Simulation summary

OsAl [Pm-3m], interstitial carbon (Cᵢ) diffusion, at the top of the highest barrier on the 3D diffusion pathway, 2 Os and 2 Al neighboring C by DFT (r2SCAN) => nearest C–Os separation 1.84 angstrom, nearest C–Al separation 2.03 angstrom, distance from C to the nearest ideal Os lattice site 1.60 angstrom, jump length of C 1.50 angstrom